First-principles data

With HSE12s, we obtain for the (100) surface of monoclinic Co4PtNi8 (C2/m) (11.7 Å film) (remark: doubtful: the cells may be in different spin or electronic states, so their differences needn't come from the stated change) a maximum local spin moment of 2.611 μB.
With HSE06, we obtain for PdNi3 (R-3m) (remark: doubtful: the run may have ended in a false, metastable or unconverged electronic or spin state) a maximum local spin moment of 1.078 μB.